Within DFT (r2SCAN), LuTl3 (Pm-3m) (on the lattice of LaTl3) is found to have a Fermi velocity averaged over the Fermi surface of 6.414 10⁵ m/s.

CuPt-ordered Ga₀.₅Al₀.₅As (No. 160) (-4.5% uniaxial strain along [0001]) was studied in GFN1-xTB (tight binding), where its energy difference ΔE with respect to the unstrained lattice equals 13.89 meV/atom and its uniaxial stress (tension positive) equals -4.283 GPa.

Within LAK, Cd4SeSTe2 (Pm) is found to have an electron effective mass of 0.13 m_e.

cubic Br3 La3 Mn1 (No. 221) was studied in PET-OMat-S (machine-learned potential) (remark: not the ground state), where its heat of formation equals -1.14 eV/atom.